Calculated properties

| Crystal | Case | Functional | Remark | Smallest unit-cell parameter [Å] | Intermediate unit-cell dimension [Å] | Longest cell parameter [Å] | Volume per formula unit [Å3] | Maximum deviation of the atoms from their ideal crystallographic positions [Å] |
|---|---|---|---|---|---|---|---|---|
| alpha-PbO₂-type polymorph of TiO₂ with 1 bismuth and 1 tantalum co-substituted for titanium in every 16 formula units | most stable of the configurations tested, unstressed, P1 space group | r2SCAN+rVV10 | not checked against measurements; the α-PbO2-type cell's phonons weren't tested | 4.602 | 4.952 | 5.547 | 31.60 | 0.41 |